Calculated properties

At the ωB97M-V//ωB97X-D3(BJ) level, gaseous V(OMe)3 (name: trimethoxovanadium) (remark: not checked against measurements; unsure, as CCSD(T) disagrees) shows a vertical ionization potential of 7.60 eV and an IP_ad of 6.75 eV.